First-principles data

| Crystal | Case | Functional | Remark | Result |
|---|---|---|---|---|
| OH-terminated hexagonal La2O3(0001) at a coverage of 10.0 OH nm⁻² | reaction Ru(tmm)(CO)3 → RuC7H6O3* (in which the surface's O-H bond parts; Ru(tmm)(CO)3 = tricarbonyl(trimethylenemethane)ruthenium), 1.20 nm² supercell | optB88-vdW//r2SCAN+rVV10 | not checked against measurements; the slab has a lower form; the surface has many forms, and lower ones may exist | reaction energy (from the separated reactants to the adsorbed products) -1.17 eV |
| monoclinic HfO2(001) (aminated, bridging NH2: 3.8 nm⁻², bridging OH: 3.8 nm⁻²) | reaction [C6H6N]* + MoO2Cl2 → Cl* + [C6H6N]MoO2Cl at a full inhibitor layer of aniline (bound by aniline + NH2* → C6H6N* + NH3; 3.8 per nm²), 1.06 nm² supercell | HSE06-D3(BJ)//r2SCAN+rVV10 | not checked against measurements; the slab has a lower form | reaction energy (from the separated reactants to the adsorbed products) -0.44 eV; reaction energy (from the separated reactants to the separated products) 0.74 eV |
| bare Co(0001) slab | reaction CCTBA → Co2(CO)5(C6H10)* + CO* (CCTBA = dicobalt hexacarbonyl tert-butylacetylene), 1.47 nm² supercell | rev-vdW-DF2//r2SCAN+rVV10 | not checked against measurements | reaction energy (from the separated reactants to the adsorbed products) -4.16 eV |
| Si(100)-(2×1), with one H on each dimer atom, carrying the product of Mo(MeCp)(CO)2(NO) → Mo(MeCp)(CO)(NO)* + CO | reaction MoH(MeCp)(CO)(NO)* + H2 → MoH2(CO)(NO)* + MeCpH, 1.18 nm² cell | r2SCAN+rVV10 | not checked against measurements; other bonds change too | reaction energy (from the separated reactants to the adsorbed products) 1.34 eV; desorption energy of the gaseous product 1.84 eV |
| 4H-SiC(0001):H (one Si–H bond per topmost Si) | reaction Si-H* + MoF6 → Si-F* + MoHF5, 0.98 nm² supercell | HSE06-D3(BJ)//r2SCAN+rVV10 | not checked against measurements; on the hexagonally stacked one of this polytype's two terraces | reaction energy (from the separated reactants to the adsorbed products) -0.69 eV; reaction energy (from the separated reactants to the separated products) -0.23 eV; desorption energy of the gaseous product 0.45 eV |
| O-terminated TiN(111) with 1 ML O on the sites of the next N layer and H on 1/3 of the O atoms | reaction O-H* + Ru(EtCp)2 → O-Ru(EtCp)* + EtCpH (Ru(EtCp)2 = bis(ethylcyclopentadienyl)ruthenium) at a full inhibitor layer of 3-hexyne (bound by hexyne + H* → C6H11*; 3.1 per nm²), less one molecule per cell,, 1.62 nm² supercell | r2SCAN+rVV10 | not checked against measurements | reaction energy (from the separated reactants to the adsorbed products) 1.49 eV; reaction energy (from the separated reactants to the separated products) 1.51 eV |
| bare Cu(111) slab | reaction [C6H6N]* + SiH(NMe2)3 → NMe2* + [C6H6N]SiH(NMe2)2 (SiH(NMe2)3 = tris(dimethylamino)silane) at a full inhibitor layer of aniline (bound by aniline → C6H6N* + ½ H2; 5.4 per nm²), 1.48 nm² supercell | r2SCAN+rVV10 | not checked against measurements; a surface atom is drawn up, over an unknown barrier | reaction energy (from the separated reactants to the adsorbed products) 1.42 eV; reaction energy (from the separated reactants to the separated products) 2.16 eV |
| bare Mo(110) slab | reaction MoF6 → MoF5* + F* at a full inhibitor layer of butanal (bound by butanal → C4H7O* + ½ H2; 5.9 per nm²), less one molecule per cell,, 1.54 nm² supercell | rev-vdW-DF2//r2SCAN+rVV10 | not checked against measurements; other bonds change too; the inhibitors move aside, over an unknown barrier | reaction energy (from the separated reactants to the adsorbed products) -1.55 eV |
| bare W-terminated (0001) WC | reaction Hf(NEtMe)4 → Hf(NEtMe)3* + NEtMe* (Hf(NEtMe)4 = tetrakis(ethylmethylamido)hafnium), 0.88 nm² supercell | optB88-vdW//r2SCAN+rVV10 | not checked against measurements | reaction energy (from the separated reactants to the adsorbed products) -2.87 eV |
| bare cubic TaN(100), distorted | reaction Mo(cht)(CO)3 → C10H7MoO3* + H* (by C-H scission, on the surface's metal atoms; Mo(cht)(CO)3 = tricarbonyl(cycloheptatriene)molybdenum), 1.54 nm² supercell | rev-vdW-DF2//r2SCAN+rVV10 | not checked against measurements; its electronic state is in doubt; the ideal slab's distortion is peculiar to this cell | reaction energy (from the separated reactants to the adsorbed products) -3.22 eV |
| amorphous MoO3 with an OH density of 4.1 nm⁻², as a model of native Mo oxide | reaction [C4H9O3P]H* + Hf(NMe2)4 → [C4H9O3P]Hf(NMe2)3* + HNMe2 (Hf(NMe2)4 = tetrakis(dimethylamido)hafnium) at a full inhibitor layer of butylphosphonic acid (bound by BuPO3H2 + OH* → PC4H10O3* + H2O; 3.4 per nm²), 1.46 nm² supercell | rev-vdW-DF2//r2SCAN+rVV10 | not checked against measurements; a chelated product may be lower; may be too low, as electrons probably enter the slab's coarsely sampled conduction band; one patch of a glass that a learned potential made | reaction energy (from the separated reactants to the adsorbed products) -2.48 eV |
| W native oxide, modeled as a-WO3 with 4.1 OH/nm² | reaction O-[C6H11]* + MoO2Cl2 → O-MoOCl2(O[C6H11])* at a full inhibitor layer of 3-hexyne (bound by hexyne + H* → C6H11*; 2.7 per nm²), 1.46 nm² supercell | HSE06-D3(BJ)//r2SCAN+rVV10 | not checked against measurements; a surface atom is drawn up, over an unknown barrier; one patch of a glass that a learned potential made | reaction energy (from the separated reactants to the adsorbed products) 0.38 eV |
| Ru(0001), with a quarter layer of O in hcp hollows (2×2) | reaction [C6H5N]* + Hf(NMe2)4 → NMe2* + [C6H5N]Hf(NMe2)3 (Hf(NMe2)4 = tetrakis(dimethylamido)hafnium) at a full inhibitor layer of aniline (bound by aniline → C6H6N* + ½ H2; 4.0 per nm²), less one molecule per cell,, 1.76 nm² cell | r2SCAN+rVV10 | not checked against measurements | reaction energy (from the separated reactants to the adsorbed products) 0.65 eV |
| amorphous SiO2 with 4.1 OH per nm², carrying the product of O-H* + CoCp(CO)2 → O-Co(CO)2* + CpH | reaction Co(CO)2* + H2 → CoH(CO)2* + H* (with that H on an atom that held the fragment), 1.45 nm² cell | HSE06-D3(BJ)//r2SCAN+rVV10 | not checked against measurements; one patch of a glass that a learned potential made; other bonds change too; the precursor's own reaction is doubtful; the slab has a lower form | reaction energy (from the separated reactants to the adsorbed products) 0.19 eV |
| Ge(100)-(2×1):H with one H per dimer atom | reaction Ru(EtCp)2 → Ru(EtCp)* + EtCp* (with further changes of bonds; Ru(EtCp)2 = bis(ethylcyclopentadienyl)ruthenium), 1.28 nm² supercell | optB88-vdW//r2SCAN+rVV10 | not checked against measurements; other bonds change too | reaction energy (from the separated reactants to the adsorbed products, with the surface annealed) 0.01 eV |
| bare W(110) | reaction [C6H6N]* + MoO2Cl2 → Cl* + [C6H6N]MoO2Cl* at a full inhibitor layer of aniline (bound by aniline → C6H6N* + ½ H2; 2.7 per nm²), 1.48 nm² cell | r2SCAN+rVV10 | not checked against measurements | reaction energy (from the separated reactants to the adsorbed products) -0.80 eV |
| β-Si3N4(0001) with 6.0 OH and 6.0 NH per nm², carrying the product of O-H* + Ru(cymene)(chd) → O-Ru(cymene)(chd·H)* | reaction Ru(cymene)(chd·H)* + H2 → RuH(cymene)* + chd·H2, 1.50 nm² supercell | HSE06-D3(BJ)//r2SCAN+rVV10 | not checked against measurements; the slab has a lower form | reaction energy (from the separated reactants to the adsorbed products) -0.54 eV; reaction energy (from the separated reactants to the separated products) -0.06 eV; reaction energy (from the separated reactants to the separated products, with the surface annealed) -0.16 eV; desorption energy of the gaseous product 0.48 eV |
| GaN(0001), with OH on three in four of the top Ga atoms and H2O on the rest | reaction O-H* + Ru(EtCp)2 → O-Ru(EtCp)* + EtCpH (Ru(EtCp)2 = bis(ethylcyclopentadienyl)ruthenium), 1.05 nm² cell | HSE06-D3(BJ)//r2SCAN+rVV10 | not checked against measurements; the polar slab has an unscreened field; the slab has a lower form | reaction energy (from the separated reactants to the adsorbed products) 0.93 eV; reaction energy (from the separated reactants to the separated products) 0.77 eV |
| wurtzite CoO(0001) with 5.7 bridging OH per nm² (a model of cobalt's native oxide), carrying the product of O-H* + RuCpEt(CO)2 → O-RuEt(CO)2* + CpH | reaction RuEt(CO)2* + H2 → RuH(CO)2* + C2H6, 1.40 nm² cell | optB88-vdW//r2SCAN+rVV10 | not checked against measurements; this method nearly closes the oxide's gap | reaction energy (from the separated reactants to the adsorbed products) -0.79 eV; reaction energy (from the separated reactants to the separated products) -0.46 eV; desorption energy of the gaseous product 0.33 eV |
| Si0.5Ge0.5(100)(2×1) at 1 ML H coverage (one H on each dimer atom) | reaction Ge-H* + MoF6 → Ge-MoF5* + HF, 1.22 nm² supercell | r2SCAN+rVV10 | not checked against measurements; one random arrangement of the alloy | reaction energy (from the separated reactants to the adsorbed products) 0.02 eV; reaction energy (from the separated reactants to the separated products) 0.26 eV; desorption energy of the gaseous product 0.23 eV |
| hydroxylated (-111) surface of monoclinic ZrO2, with 4.5 bridging OH groups per nm² | reaction MoO2(acac)2 → MoO2(acac)* + acac* (MoO2(acac)2 = bis(acetylacetonato)dioxomolybdenum), 1.33 nm² supercell | optB88-vdW//r2SCAN+rVV10 | not checked against measurements; other bonds change too | reaction energy (from the separated reactants to the adsorbed products, with the surface annealed) -3.00 eV |
| hydroxylated wurtzite ZnO(0001) (5.6 bridging OH/nm²) | reaction O-H* + HfCl4 → O-HfCl3* + HCl at a full inhibitor layer of (dimethylamino)trimethylsilane (bound by SiMe3(NMe2) + H* → SiC3H9* + C2H7N; 2.8 per nm²), less one molecule per cell,, 1.44 nm² supercell | optB88-vdW//r2SCAN+rVV10 | not checked against measurements; the polar slab has an unscreened field | reaction energy (from the separated reactants to the separated products) -2.05 eV |
| bare Pt(111) slab | reaction Ru(acac)2(CO)2 → Ru(acac)(CO)2* + acac* (Ru(acac)2(CO)2 = bis(acetylacetonato)dicarbonylruthenium), 1.67 nm² supercell | r2SCAN+rVV10 | not checked against measurements | reaction energy (from the separated reactants to the adsorbed products) -3.08 eV |
| amorphous RuO2 film on Ru(0001) bearing 3.8 OH/nm² (model of the native oxide on Ru) | reaction Ru(chd)(CO)3 → Ru(CO)3* + chd* (Ru(chd)(CO)3 = tricarbonyl(1,3-cyclohexadiene)ruthenium), 1.57 nm² supercell | r2SCAN+rVV10 | not checked against measurements; one patch of a glass that a learned potential made | reaction energy (from the separated reactants to the adsorbed products) -0.98 eV |